DFT results

Calculations on one Kr atom in SiO2 (amorphous, densified) (single-cell bottleneck in a ring containing 9 silicon and 9 oxygen atoms, center-to-nearest-atom distance 1.43 Å in the pristine glass, closest approach 2.59 Å between Kr and O) with r2SCAN+rVV10 (remark: not checked against measurements; the glass is a bond-switching model) yield an energy barrier for permeation from the gas phase to the highest saddle point on the most favourable path through the glass of 3.94 eV, an overall diffusion barrier along the optimal minimum-energy path (MEP) through the glass, referenced to the lowest-energy site of 3.39 eV and a zero-point energy correction to the permeation barrier of 0.02 eV.